Simulation summary

* gaseous Ta(NEtMe)2⁻, triplet, anion of: bis(ethylmethylamido)tantalum: ωB97M-V//ωB97X-D3(BJ) (remark: the singlet is spin-contaminated, so the true gap is probably about twice this; a ground state's spin is unsure) ΔE_elec(singlet − triplet) 0.32 eV
* C absorbed interstitially just under the Si-terminated Mo₃Si(110) surface, 1.5 C atoms/nm², most stable site up to 2.15 Å deep: rev-vdW-DF2 vertical position of C above the clean surface's outermost atoms -0.48 Å, d_min(C–Si) 1.79 Å, d_min(C–Mo) 1.99 Å, Bader charge of the carbon atom -1.65 e